Simulation summary

At the r2SCAN+rVV10 level, initially bare β-Si3N4(10-10), after adsorbing 1.5 H per nm² (1.32 nm² cell) (remark: from a provisional projection) shows a mean H-N ICOHP (added H bonded to 1 N) of -8.61 eV and a mean H-N bond order ICOBI (added H bonded to 1 N) of 0.81.
At the r2SCAN+rVV10 level, (0001)-oriented GaN with NH<sub>2</sub> (θ = 0.75) and NH<sub>3</sub> (θ = 0.25) preadsorbed on separate top Ga atoms, plus HF adsorbed at an areal density of 1.9 × 10¹⁴ cm⁻² (surface unit cell of 1.05 nm²) (remark: from a provisional projection; the polar slab has an unscreened field) shows a mean H-N ICOHP (added H bonded to 1 N) of -8.77 eV and a mean H-N bond order ICOBI (added H bonded to 1 N) of 0.90.